DFT results

At the GW (G0W0 from PBE) level, W2Se3S (Cm) (+2.4% biaxial strain in the (001) plane, other dimensions held) shows a theoretical band gap of 1.15 eV.